At the r²SCAN ΔSCF on r²SCAN+rVV10 geometries level, a surface Co atom (bonded to H and 9 Co, and to C of the adsorbate; level with the adsorbate-free surface's top heavy atom) beside intact adsorbed CoCp2 on bare Co(0001) (coverage 1.19 per nm²) (remark: its lab check passed, but had no case like this; partly dissociated, with a bond stretched by over 18%; its calibration, in a metal, may not carry over; at best metastable, as a reacted form is lower; about the mean of a spin-split line) shows a BE(Co 2p3/2) relative to the Fermi edge with single-line experimental calibration of 778.33 eV.
At the r²SCAN on r²SCAN+rVV10 geometries level, a surface W atom (bonded to H and 10 W, and to C of the adsorbate; level with the adsorbate-free surface's top heavy atom; one of 2 alike) beside the adsorbed product of the step Et* → CH2=CH2* + H* (earlier: Et is adsorbed alone) on clean (110) surface of tungsten (surface coverage 0.88 nm⁻²) (remark: the product may have lower forms) shows an atoms-in-molecules (AIM) charge on W in the ground state of 0.14 e, a final-state Bader charge of W, including the core-hole charge of -0.43 e and an initial-state ΔBE(W 4f7/2) range across like atoms (max − min) of 0.08 eV.
According to RPBE, hydrogen diffusing along a symmetric Σ3 (112)[1-10] tilt grain boundary in BCC niobium (remark: the same calculation in r2SCAN missed its lab check) has an activation energy for diffusion along [1-10] (including any defect formation energy) of 0.16 eV, an activation energy for diffusion along [11-1] (including any defect formation energy) of 0.18 eV, an activation energy difference relative to bulk diffusion, along the easiest direction of 0.01 eV and an activation energy of the triple product sδD_gb minus that of bulk diffusion (easiest direction) of 0.04 eV.
According to r²SCAN, an intact Si–N bond near the interface between Si3N4 and Si(001) (1.8 Å into the amorphous Si3N4 from interface 1, total charge 0, reaction: among the atoms of Si-N + H2O, a step that breaks Si-N and O-H and forms Si-O and N-H) (remark: one path at one site in one model; a more direct path may be much lower; only H's modes are counted, with one too many at the saddle; not checked against measurements) has a ΔZPE of the forward barrier for H of -0.030 eV, a zero-point vibrational energy (ZPVE) correction to the forward barrier height, deuterium case of -0.021 eV, a zero-point energy correction to the reverse barrier for hydrogen of -0.029 eV, a ZPE(transition state) − ZPE(final state) for deuterium of -0.021 eV, a change in reaction energy due to zero-point energy, for hydrogen of -0.001 eV and a difference in zero-point energy between products and reactants, with deuterium of -0.001 eV.
At the HSE06-D3(BJ)//r²SCAN+rVV10 level, the etch step (*N)SiF3 + HF(g) + HF(g) → *NH + HF(g) + SiF4(g) (HF breaking the last Si-N back bond, with a second HF as the proton's relay; once the site has reacted with 2 HF; the site also has a dative bond) on β-Si3N4(0001) with 6.0 × 10^14 cm⁻² NH2 and 6.0 × 10^14 cm⁻² NH (cell area 1.50 nm²) (remark: r2SCAN+rVV10 missed its lab check on barriers; a higher saddle may lie on the way; a lower path may exist; the reference surface relaxed to a lower form; the saddle covers only a later part of the step) shows an energy of the TS referenced to the separated reactants of 0.65 eV.
At the r²SCAN + T-matrix and Boltzmann transport level, V on Zn's site in wurtzite ZnO in P63mc (charge +1, 2 unpaired electrons, no free-carrier scattering, 1e20 defects/cm³, averaged over directions) (remark: this method missed its lab check on dopants that give free carriers; the defect's scattering is probably a little low; leaves out scattering by the defect's spin or reorientation) shows a kL (T = 200 K) of 71.6 W/mK, a kL (T = 400 K) of 30.9 W/mK and a kL (T = 600 K) of 18.9 W/mK.
At the HSE06-D3//r²SCAN+rVV10 level, Sn(NMe2)4 adsorbed on Si(100)-(2×1), with one NH2 and one H on each dimer, and every NH2 on the same side of the row (not dissociated, surface concentration 0.85E14 cm-2) (remark: not checked against measurements) shows an E_ads (negative for stable adsorption) of -0.85 eV.
At the TASK level, a near-interface V_Si in the Hf0.5Zr0.5O2/SiO2/Si(001) gate stack (at a depth of 1.7 Å in the Si from interface 1, between its upper (001) surface and SiO2, site bound to 4 Si) (remark: one site in one model; one charge is only metastable; includes a wider rearrangement of the stack; the same calculation in HSE06 missed its lab check) shows a (0/-1) charge transition level above the Si VBM of 1.74 eV.
At the LAK on r²SCAN geometries level, F-43m AlSb with [C_Al] = 1.1×10²¹ cm⁻³ (6.25% of Al sites) (periodic dopant array, charge state q = 0, cell fixed to the undoped r2SCAN+rVV10 lattice, no SOC) (remark: not checked against measurements; one dopant per cell can't show mixed charge states) shows a no. of free carriers per dopant (host conduction or valence band) of 0.00.
According to GGA-PBEsol, the band of the O-H stretch of OH bonded to two Hf (3 modes per cell) at the reacting site before the step O-H* + MoO2Cl2 → O-MoO2Cl* + HCl on hydroxylated monoclinic HfO2(001) (bridging OH density 7.6 nm⁻²) (simulation cell of 1.1 nm²) (remark: not checked against measurements; rough, from few k-points) has an IR band intensity per simulation cell (sum over both field directions parallel to the surface) of 200 km/mol.
According to RPBE on r²SCAN+rVV10 geometries, FE PbZr0.5Ti0.5O3 (tetragonal, P4mm, (001) orientation) contacted on both sides by TiN(001) electrodes shorted together (17 cation planes thick, ending in (Zr,Ti)O2, ordered alloy, rock-salt TiN strained to fit the film, abrupt single-domain model) (remark: the same calculation in HSE06 missed its lab check; the electrode is strained by up to 5.5%; carriers spilled into the film in r2SCAN+rVV10, so barriers and fields reflect a pinned band edge, not the interface) has a Φn (P pointing away from the interface) of 0.21 eV, an n-type Schottky barrier with polarisation pointing towards the interface of -0.33 eV, a hole barrier height for polarization directed away from the interface of 2.28 eV and a Φp (P pointing toward the interface) of 2.82 eV.
At the r²SCAN+rVV10//rev-vdW-DF2 level, the reaction SiF3I* → SiF2I* + F* on Si-terminated Mo5Si3(110) (remark: the same calculation in rev-vdW-DF2 missed its lab check; the saddle is mainly another motion than the bond's breaking) shows a transition-state energy relative to the adsorbed reactant of 1.03 eV and an ETS relative to the gas-phase reactant of 0.62 eV.
According to rev-vdW-DF2, Al(N(CH3)2)3 adsorbed on Al-terminated RuAl(100) precovered with 22.3 Ru per nm² (A = 1.61 nm²) (remark: this method missed its lab check on clean surfaces; the program warned about an electronic state; the search may have missed a lower arrangement of the layer) has an adsorption energy (negative values indicate binding) of -4.54 eV and an E_ads − E_ads(clean surface), positive if weaker of -1.58 eV.
At the GGA-PBEsol level, the band of the Hf-O stretch of OH bonded to Hf and La (one mode per cell) at the reacting site after the step O-H* + O-HfCl3* → (O)2HfCl2* + HCl (earlier: HfCl4 binds at O-H and loses Cl as HCl) on hexagonal La2O3(0001) hydroxylated to 10.0 OH groups per nm² (simulation cell of 1.2 nm²) (remark: not checked against measurements; one of several forms of this termination; the product may have lower forms) shows an IIR per cell (E ⊥ surface) of 4.7 km/mol.
According to ωB97M-V/SMD//B3LYP-D4, the first transition state in the aqueous cleavage of the B-O bond of B(OH)2-OSi(OH)3 (a cluster model of borosilicate glass) by HF2⁻ (4 further explicit waters, etchant at 1 mol/L, associative path; at this point: B-F forms and H transfer) has a Wiberg index of the scissile B–O bond to the leaving group of 0.88, an IAO partial charge of the central B of 0.92 e, an IAO charge on the leaving O of -0.89 e and a Wiberg index for the partially formed B-F bond of 0.28.
According to r²SCAN+rVV10, Ti-substituted Pbca ZrO2 (antipolar orthorhombic), Ti/(all cations) = 12.5% (epitaxially strained to the (111) plane of the polar phase at +2% biaxial strain, in its own lowest-energy orientation, single Zr28Ti4O64 SQS) (remark: not checked against measurements; the polar phase is strongly distorted) has a total energy relative to the ferroelectric orthorhombic (Pca2_1) film of 21.1 meV per formula unit.
At the r²SCAN level, a Zn atom (bonded to 4 O; 3.96 Å from the defect) at an O vacancy holding one H (charge -1; as H on metal; the missing O was bonded to 2 Ga and 1 Zn; nearest metals Ga at 1.4 Å, Ga at 1.6 Å, Zn at 1.7 Å, Zn at 3.2 Å and Zn at 3.3 Å) in amorphous Ga-Zn mixed oxide with a molar Ga-to-Zn ratio of 1:5 (remark: such values missed their lab check; a learned potential made the glass; it may ionize in a larger cell; metals trap two of the electrons, and in HSE06 such forms are almost never as stable as charge +1; the sign means little, as η is near 1) shows a ⁶⁷Zn quadrupole coupling constant (C_Q) of -22.4 MHz and an EFG asymmetry parameter η of 0.95.
According to RPBE, Pt/Ti(0001) (single adatom, 3% biaxial tensile strain) (remark: the same calculation in r2SCAN+rVV10 missed its lab check on metal adatoms) has an adsorption energy referenced to the isolated gas-phase atom (negative if bound) of -6.548 eV.
According to r²SCAN+rVV10, a single Na atom adsorbed on Ni(100) (remark: this method missed its lab check on metal adatoms) has an adsorption energy referenced to the isolated gas-phase atom (negative if bound) of -2.480 eV.
According to r²SCAN+rVV10 with HSE06 band edges, Ti on Cd's site in zinc-blende CdTe in F-43m (in the growth that favours it most, with chemical potentials relative to the elements of -0.69 eV for Ti and 0 eV for Cd) (remark: not checked against measurements) has a formation energy (charge +2, Fermi level at VBM) of -0.30 eV, a formation energy (charge +1, Fermi level at VBM) of 0.03 eV, a formation energy (charge 0, Fermi level at VBM) of 0.91 eV and a defect formation energy at mid-gap of 0.81 eV.
According to r²SCAN+rVV10, the reaction Hf-O + NH3 → Hf-NH2 + H-O of one molecule with one Hf-O bond in Hf2Si2O5N2 glass (for a single Hf–O bond of 2.03 Å chosen as representative, the attacked Hf having 5 O and 1 N nearest neighbours and the leaving O having 1 Si and 2 Hf, at 84° and 131° to the bond) (remark: not checked against measurements; a learned potential made the glass; other bonds change too; the search is unsure in glasses with a metal) has an energy of the unreacted molecule adjacent to the bond vs. the isolated molecule and guest-free glass of 0.11 eV.
At the HSE06 ΔSCF level, an O atom (bonded to 4 Hf at 2.11 to 2.69 Å; 2.5 Å from the defect's centre; 2.7 Å into the amorphous HfO2 from the interface) at interstitial O (charge 0; 1.8 Å into the amorphous HfO2 from the interface) in a stack of a-HfO2 on a-SiO2 (remark: atoms' shifts narrowly missed their lab check; one small model of the interface; includes a wider rearrangement of the stack; atoms move off their sites) shows a ΔBE(O 1s) vs. the interior mean of defect-free amorphous HfO2 of -0.26 eV.
According to HSE06-D3(BJ)//r²SCAN+rVV10 with a ωB97M-V cluster correction, the reaction O-Ge(OMe)3* + Te(SiMe3)2 → O-Ge(OMe)2(Te(SiMe3))* + SiMe3(OMe) (ligand swap with a co-reactant; following O-H* + Ge(OMe)4 → O-Ge(OMe)3* + MeOH; the grafted Ge is bonded to one O of the surface) on α-cristobalite SiO2(101) slab with 4.9 single Si–OH groups per square nanometer of surface (simulation cell of area 1.63 nm²) (remark: not checked against measurements; a higher saddle may lie on the way) has a transition-state energy above the adsorbed reactants of 1.11 eV, an E(TS) − E(separated reactants) of 0.14 eV, a transition-state energy relative to the adsorbed products of 1.86 eV and an overall barrier Eb (biggest climb from any state to a downstream state, up to and including desorption) of 1.11 eV.
According to r²SCAN, an unsupported 0.73-nm-thick nanosheet with (100) faces, made of cubic PtAl in #198 (6-atomic-layer slab, both sides Al/Pt-terminated and cleaved 0.92 Å above the next Al/Pt plane, top side covered by an ordered Cl overlayer (4.2 atoms nm⁻²), at 300 K, current parallel to the more conductive in-plane <100> axis) (remark: not checked against measurements) has a G_ball/W (ΔEF = -0.2 eV) of 3.49 G₀/nm, a G_ball/W (ΔEF = -0.1 eV) of 3.55 G₀/nm, a G_ball/W (ΔEF = +0.1 eV) of 3.91 G₀/nm and a G_ball/W (ΔEF = +0.2 eV) of 4.30 G₀/nm.
According to HSE, one F atom replacing one O atom in amorphous In-Ga-Zn oxide (In:Ga:Zn atomic ratio 1:1:2) (O site originally coordinated by Ga (1.82 Å) and two Zn (1.96, 1.97 Å), EF at the CBM, referenced to ½F2 and ½O2) (remark: a learned potential made the glass; not checked against measurements; one site in one model; includes a lasting rearrangement of the glass) has an E^f (q = -1) of 1.15 eV.
According to RPBE//rev-vdW-DF2, N2 dissociation (N2* → 2 N*) on Ru(10-15) with 8.9 preadsorbed NH per nm² (A = 1.35 nm²) (remark: the barrier may be too high, as the path starts above the reactants' lowest state) has an ETS relative to the gas-phase reactant of 1.98 eV and a ΔEa,app (covered − clean), with gas-phase reference states of 1.55 eV.
According to PBE0-D3(BJ)/SMD//B3LYP-D4, F⁻-induced Ta–O bond scission in the Ta2O5 model cluster TaO(OH)2-OTaO(OH)2 in water (3 additional explicit water molecules, 1 M etchant, pathway in which the metal first binds the incoming group) (remark: this method missed its lab check; the change with temperature is unreliable; the metal has fewer neighbors than in many solids, so may react far more easily than its film; the metal may hold too few waters; ωB97M-V's barriers on metals are below measured ones; forms with a further bridge, which can be much lower, were left out) has a decadic logarithm of the Eyring–Polanyi rate per bond in s⁻¹ at 80 °C with etchant at 1 mol dm⁻³ of 4.4.
According to GGA-PBEsol, the band of the in-plane vibration of H bonded to three Rh (the lower in wavenumber of 2 such; one mode per cell) at the reacting site after the step N2H4 → NHNH2* + H* (N2H4 dissociates at a bond to H) on clean (111) surface of rhodium (simulation cell of 1.0 nm²) (remark: not checked against measurements; the product may have lower forms) has an IIR per cell (E ⊥ surface) of 0.0 km/mol.
At the r²SCAN level, an O atom (bonded to 4 Zn; 3.31 Å from the defect) at an O vacancy holding two H (charge 0; as two H on metals; the missing O was bonded to 4 Zn; nearest metals Zn at 1.7 Å, Zn at 2.0 Å, Zn at 2.1 Å, Zn at 2.6 Å and In at 3.1 Å) in amorphous In-Zn mixed oxide with a molar In-to-Zn ratio of 1:5 (remark: not checked against measurements; a learned potential made the glass; with the core hole its sign may differ) shows an initial-state contribution to the O 1s binding energy shift from the average over O atoms in the defect-free film of -0.28 eV and an initial-state O 1s core-level binding energy shift relative to the same atom in the defect-free structure of 0.07 eV.
At the PBE0-D3(BJ) on r²SCAN+rVV10 geometries level, the reaction In-O + H2 → In-H + H-O of one molecule with one In-O bond in In2O3 glass (for one 2.13 Å bond chosen for a low-energy transition state, attacked In bonded to 5 O, leaving O bonded to 4 In at 102°, 112° and 141° to that bond) (remark: barely checked against measurements; a learned potential made the glass; other bonds change too; probably about 0.2 eV too low, to judge by coupled cluster on molecules; the search is unsure in glasses with a metal; reducing the cations instead may be far more favourable; next to no barrier is left with zero-point energy) shows an activation energy relative to the molecule's lowest-energy state next to the bond of 0.00 eV.
At the HSE06 on r²SCAN geometries level, SiGe (F-43m) at a substitutional Se doping level of 3.7×10²⁰ cm⁻³ (Si-site dopant fraction x = 1.56%) (ordered alloy at its undoped r2SCAN lattice constants, regularly spaced neutral dopants with local -43m symmetry, without spin-orbit effects) (remark: not checked against measurements; its carriers are neither clearly free nor bound) shows a L-valley energy relative to the conduction band minimum in the undoped host of 0.427 eV.
At the ωB97M-V/SMD//B3LYP-D4 level, the second intermediate of Al-As bond breaking in the aqueous etching of AlAs by H3PO4 (modeled with the AlCl2(H2O)-AsH2 cluster) (3 further explicit waters, etchant at 1 mol/L, a path on which the metal first binds the new group; at this point: with the bond whole and a new group other than water on the metal) shows a Wiberg index of the scissile Al–As bond to the leaving group of 0.44, an IAO partial charge of the central Al of 1.09 e and an IAO charge on the leaving As of 0.28 e.